* Pb2TiVO6 [P4mm]: the spin-polarised Bethe-Salpeter equation (on G0W0's levels from HSE06) lowest crystal-field (d-d) exciton energy calculated with the BSE 1.19 eV
* NiH₁₀As₄O₁₆ [P1̄, #2]: the spin-polarised Bethe-Salpeter equation (on G0W0's levels from HSE06) lowest crystal-field (d-d) exciton energy calculated with the BSE 0.43 eV
* CuMoO4-III [P-1]: the spin-polarised Bethe-Salpeter equation (on G0W0's levels from HSE06) lowest crystal-field (d-d) exciton energy calculated with the BSE 1.33 eV